First-principles data

r2SCAN gives monoclinic KNaBa2(BO3)2 (C2/m) an energy above the convex hull of 0.0 meV/atom, an E_coh per atom of 5.67 eV/atom and a density ρ of 4.33 g/cm3.